ωB97M-V//ωB97X-D3(BJ) predicts that dissociative electron attachment to gas-phase IF3 yielding F⁻ and IF2 (remark: not checked against measurements) has a thermochemical threshold energy at 0 K of -0.37 eV.

rev-vdW-DF2//r²SCAN+rVV10 predicts that the reaction N-Zr(C5H5)(NMe2)2* + NH3 → N-Zr(C5H5)(NH2)(NMe2)* + HNMe2 (co-reactant's ligand exchange; following N-H* + ZrCp(NMe2)3 → N-Zr(C5H5)(NMe2)2* + HNMe2; the grafted Zr is bonded to one NH of the surface) on β-Si3N4 (0001) surface with NH2 and NH densities of 6.0 and 6.0 nm⁻², respectively (lateral cell area of 1.50 nm²) (remark: r2SCAN+rVV10 missed its lab check on barriers) has an activation barrier (from the adsorbed state) of 0.71 eV, a transition-state energy (relative to the separated reactants) of 0.42 eV, a reverse barrier (from the adsorbed products) of 0.31 eV and an overall barrier (largest rise from any state to a later one, desorption included) of 0.71 eV.

scalar-relativistic Hartree-Fock predicts that a neutral P atom interacting with a neutral Hf atom in vacuum (lowest state found, referenced to the free atoms) (remark: not checked against measurements; lacks spin-orbit coupling, which matters here) has an interaction energy (1.5 Å apart) of 15.13 eV, an interaction energy (1.6 Å apart) of 9.470 eV, an interaction energy (1.8 Å apart) of 2.661 eV and an interaction energy (2 Å apart) of -0.107 eV.

ωB97M-V//ωB97X-D3(BJ) predicts that the splitting of a free SiF2(NH2)2 molecule into neutral SiF(NH2)2 and F fragments (remark: not checked against measurements) has a bond dissociation energy at 0 K of 7.11 eV.